the gas-phase oxygen transfer CuCl + N2O → CuOCl + N2 | ωB97X-D3(BJ) | length of the new copper–oxygen bond in the first reaction product 1.70 angstrom | Mayer bond order between the newly bonded Cu and O atoms in the first product 1.28 | charge on Cu in the first product from Hirshfeld population analysis 0.53 e